First-principles data

According to r2SCAN, CaClHO [P63mc] has a volume of 15.9 Å³ per atom. According to PET-MAD-S 1.6 (machine-learned potential), B4MoW [P-3m1] (4 + 4 superlattice) has a volume of 9.1 Å³ per atom.